* monoclinic LuBi₂Pa₃O₁₂(100) surface (space group C2/m, No. 12): r2SCAN surface energy 0.8 J m-2
* rocksalt iron monohydride(111) surface: r2SCAN E_vac − EF 4.9 eV
* tetragonal Cr₈B (space group I4/mmm, No. 139): r2SCAN max. atomic moment 2.90 μ_B, volume magnetization μ0M 0.09 T, magnitude of the spin polarisation of the Fermi-level density of states 62 %, FM stabilisation energy against the most favourable competing order -244 meV per magnetic atom
* hexagonal SrCo₂Rh₃ (space group P6/mmm, No. 191): r2SCAN crystal density 8.46 g/cm3, E_compound − E_competing phases 119 meV/atom, cohesive energy of the solid 4.63 eV per atom, electronic DOS g(EF) 0.81 per eV per atom
* triclinic Pt₂TeSe₄ (space group P1̄, No. 2), ISPIN = 1: r2SCAN+rVV10 average volume per atom 24 Å^3/atom
* Li6LaAs3 (space group P31m), (0001) surface: r2SCAN (remark: may be polar) surface energy 0.6 J m-2
* orthorhombic niobium arsenide (space group Pnma, No. 62): r2SCAN crystal density 7.71 g/cm3, cohesive energy of the solid 5.37 eV per atom, electronic DOS g(EF) 0.36 per eV per atom [measured: NbAs (tetragonal, I41md): density 7.93 g/cm³]
* orthorhombic V₅Cr₂B₁₂ (space group Immm, No. 71): r2SCAN E_f -0.7 eV per atom
* hexagonal TlFeO₂ (space group P6̄2c, No. 190): r2SCAN average volume per atom 20 Å^3/atom
* SrCrC2 (space group P63/mmc): PBEsol net magnetic moment μ 0.0 μ_B/atom
* orthorhombic ruthenium trioxide (space group P2₁2₁2, No. 18): r2SCAN+rVV10 max. atomic moment 0.97 μ_B, volume magnetization μ0M 0.00 T, magnitude of the spin polarisation of the Fermi-level density of states 0.00 %
* hexagonal Ba₃ZrO₅ (space group P6₃/mmc, No. 194): r2SCAN net magnetic moment μ 0.0 μ_B/atom
* cubic dimanganese phosphide(331) surface (space group Fm3̄m, No. 225): r2SCAN surface energy 1.3 J m-2
* rhombohedral Sc₂Fe₃Co (space group R3̄m, No. 166), double counting: fixed, kelvin: 600: PBEsol+DMFT at 600 K with a fixed double counting, paramagnetic computed paramagnetic-phase band gap from dynamical mean-field theory 0.0 eV, m*/m_DFT from DMFT 2.30, Sommerfeld coefficient γ per formula unit from DMFT 60.5 mJ/(mol K²), largest long-lived local moment of the paramagnet along a single axis from dynamical mean-field theory 1.10 μ_B, largest DMFT instantaneous local moment m_inst along the spin quantisation axis 2.09 μ_B
* tetragonal Fe₅Co₆Si₄ (space group P4̄m2, No. 115): r2SCAN modulus of elasticity in shear 111 GPa, modulus of elasticity 286 GPa
* orthorhombic BaZrSe₂S (space group Pnma, No. 62): r2SCAN+rVV10 net magnetic moment μ 0.0 μ_B/atom